When a random alloy of Sr2Mg0.75Ca0.25WO6 (space group I4/m) is calculated with r²SCAN (remark: The cell didn't keep the structure that is given, since the atoms of one kind of site moved 0.30 Å together, so its values are those of a distorted form), the heat of mixing is 7.7 meV atom⁻¹, the alloy interaction parameter is 0.410 eV per shared site, the ρ is 6.29 g/cc and the (V − V$_{Vegard}$)/V$_{Vegard}$ is 0.2 %.

When a substitutionally disordered alloy of CaAg$_{x}$Pt$_{1-x}$Sb (x = 0.75) (space group Pnma) is calculated with r²SCAN, the heat of mixing is 26.3 meV atom⁻¹, the alloy interaction parameter is 0.420 eV per shared site, the net spin magnetic moment per atom is 0.00 Bohr magnetons per atom, the ρ is 6.55 g/cc and the (V − V$_{Vegard}$)/V$_{Vegard}$ is 1.4 %.

When a substitutionally disordered alloy of Y$_{x}$Sc$_{1-x}$Ni$_{4}$As$_{2}$ (x = 0.75) (space group P4$_{2}$/mnm) is calculated with r²SCAN, the heat of mixing is 0.6 meV atom⁻¹, the alloy interaction parameter is 0.024 eV per shared site, the ρ is 8.01 g/cc and the (V − V$_{Vegard}$)/V$_{Vegard}$ is 0.0 %.

We ran r²SCAN on a substitutionally disordered alloy of Ti$_{3}$Ga$_{0.5}$Ge$_{0.5}$C$_{2}$ (space group P6$_{3}$/mmc) and found that its heat of mixing is -9.7 meV atom⁻¹, its alloy interaction parameter is -0.232 eV per shared site, its ρ is 5.35 g/cc and its (V − V$_{Vegard}$)/V$_{Vegard}$ is -0.1 %.